Computed values

| formula | case | observed | method | computed minimum direct band gap [eV] |
|---|---|---|---|---|
| wurtzite GaN | -1.2% uniaxial strain along [1-100] | unstrained GaN (wurtzite, P63mc): band gap = 3.4 eV (at Γ) | GW (G0W0@PBEsol) | 3.135 |